| Compound | Symmetry | Case | Method | Result | measured |
|---|---|---|---|---|---|
| Ag<sub>2</sub>CaSnCl<sub>6</sub> | R3 | - | PBE0 | lowest optical phonon at the zone centre (negative if imaginary) 29.98 cm⁻¹ | - |
| WPt3 | Pm-3m | - | EAM (force field) | lowest optical phonon at the zone centre (negative if imaginary) 83.61 cm⁻¹ | - |
| Cd3ZnSe4 | I-42m | - | SevenNet-0 (machine-learned potential) | lowest optical phonon at the zone centre (negative if imaginary) 42.10 cm⁻¹ | - |
| HfO<sub>2</sub> | Pca2<sub>1</sub> | uniaxially strained by -2% along [010] | GGA-PBEsol | lowest optical phonon at the zone centre (negative if imaginary) 126.9 cm⁻¹; mean lattice thermal conductivity at 300 K 12.18 W/(m K); mean lattice thermal conductivity at 300 K with a single isotope of each element 12.22 W/(m K) | unstrained HfO2 (phase not stated): thermal conductivity = 1.14 W/(m K) (298 to 698 K) |